At the DFT-PBEsol level, Li2CdI4 [I-42m] shows an elastic Debye temperature θ_D of 105.2 K.

At the r2SCAN+D4 level, SrCd2O3 [Immm] (on the lattice of SrZn2O3) (remark: without LO-TO splitting) shows a highest phonon wavenumber at q = 0 (without LO–TO splitting) of 801 cm⁻¹.